[optB88-vdW//rev-vdW-DF2] surface reaction MoO2I2(ads) + Si(ads) → MoO2I(ads) + SiI(ads) on Mo(321) (remark: the same calculation in rev-vdW-DF2 missed its lab check; no saddle, and the path may rise further; the top lies below the separated reactants or products): forward barrier on the proposed reaction coordinate, measured from the reactants adsorbed apart from each other = 1.40 eV
[rev-vdW-DF2] reaction AlH3* + RhCl3* → AlH3Cl* + RhCl2* on the Al/Rh-terminated RhAl(110) surface (remark: this method missed its lab check; no saddle, as the path falls straight to the products; the top lies below the separated reactants or products): forward barrier on the proposed reaction coordinate, measured from the reactants adsorbed apart from each other = -0.03 eV
[RPBE//rev-vdW-DF2] reaction CuI* + Zn* → ZnI* + Cu* on Cu(111) (remark: no saddle, and the path may rise further): forward barrier on the proposed reaction coordinate, measured from the reactants adsorbed apart from each other = 0.17 eV
[RPBE//rev-vdW-DF2] reaction acac* + HI* → Hacac* + I* on Rh(111), Hacac: acetylacetone (enol), acac: acetylacetonate (remark: no saddle, as the path falls straight to the products): forward barrier on the proposed reaction coordinate, measured from the reactants adsorbed apart from each other = 0.12 eV
[rev-vdW-DF2] the reaction HI* + O* → OH* + I* on Co(0001) (remark: this method missed its lab check; no saddle, as the path falls straight to the products): forward barrier on the proposed reaction coordinate, measured from the reactants adsorbed apart from each other = 0.03 eV
[RPBE//rev-vdW-DF2] NH3* + Br* → NH2* + HBr* step on the (100) surface of TiN with mixed N/Ti termination (remark: freeing the products takes more than this barrier; a lower minimum lies just before the saddle; no saddle was found on the path; a reactant or product has no intact minimum): forward barrier on the proposed reaction coordinate, measured from the reactants adsorbed apart from each other = 1.96 eV
[r²SCAN+rVV10//rev-vdW-DF2] the reaction HI* + O* → OH* + I* on Al/Ni-terminated NiAl(110) (remark: the same calculation in rev-vdW-DF2 missed its lab check; no saddle, as the path falls straight to the products; the top lies below the separated reactants or products): forward barrier on the proposed reaction coordinate, measured from the reactants adsorbed apart from each other = -0.07 eV
[RPBE//rev-vdW-DF2] the reaction Al(CH3)3* + WF6* → Al(CH3)3F* + WF5* on W(110) (remark: an adsorbed state has a lower form, perhaps behind a barrier; no saddle, as the path falls straight to the products; further bonds break past the saddle): forward barrier on the proposed reaction coordinate, measured from the reactants adsorbed apart from each other = 0.05 eV
[rev-vdW-DF2] TiI4* + H* → TiI3* + HI* on the Si-terminated TiSi(210) surface (b < c < a) (remark: this method missed its lab check; probably too high; no saddle, and the path may rise further): forward barrier on the proposed reaction coordinate, measured from the reactants adsorbed apart from each other = 2.04 eV
[r²SCAN+rVV10//rev-vdW-DF2] reaction of adsorbed ZnCl with adsorbed H to form adsorbed Zn and adsorbed HCl on Ir(111) (remark: the same calculation in rev-vdW-DF2 missed its lab check; no saddle was found on the path): forward barrier on the proposed reaction coordinate, measured from the reactants adsorbed apart from each other = 1.63 eV
[RPBE//rev-vdW-DF2] reaction HCl* + O* → OH* + Cl* on Al-terminated Al3Ta(110) (remark: no saddle, as the path falls straight to the products; the top lies below the separated reactants or products): forward barrier on the proposed reaction coordinate, measured from the reactants adsorbed apart from each other = -0.08 eV
[rev-vdW-DF2] surface reaction CH3C(C)OH(ads) + O(ads) → CH3C(C)O(ads) + OH(ads) on Ru(0001) (remark: this method missed its lab check; no saddle was found on the path; the top lies below the separated reactants or products): forward barrier on the proposed reaction coordinate, measured from the reactants adsorbed apart from each other = 0.36 eV
[rev-vdW-DF2] SiI* + H* → Si* + HI* on IrSi(011) (Si termination, cell with b < a < c) (remark: this method missed its lab check; an adsorbate has partly split; no saddle, and the path may rise further): forward barrier on the proposed reaction coordinate, measured from the reactants adsorbed apart from each other = 1.20 eV
[rev-vdW-DF2] reaction Hf(N(CH3)2)2* + H* → Hf(N(CH3)2)* + HN(CH3)2* on Si-terminated HfSi(210) (axes b < c < a) (remark: this method missed its lab check; a lower minimum lies just before the saddle; no saddle was found on the path): forward barrier on the proposed reaction coordinate, measured from the reactants adsorbed apart from each other = 1.21 eV
[r²SCAN+rVV10//rev-vdW-DF2] surface reaction Ta(NH2)Br2(ads) + H(ads) → Ta(NH2)Br(ads) + HBr(ads) on N-terminated ε-TaN(10-11) (remark: the same calculation in rev-vdW-DF2 missed its lab check; no saddle, and the path may rise further): forward barrier on the proposed reaction coordinate, measured from the reactants adsorbed apart from each other = 3.41 eV
[optB88-vdW//rev-vdW-DF2] the reaction HBr* + O* → OH* + Br* on Si-terminated Mo3Si(110) (remark: the same calculation in rev-vdW-DF2 missed its lab check; no saddle was found on the path; the top lies below the separated reactants or products): forward barrier on the proposed reaction coordinate, measured from the reactants adsorbed apart from each other = -0.09 eV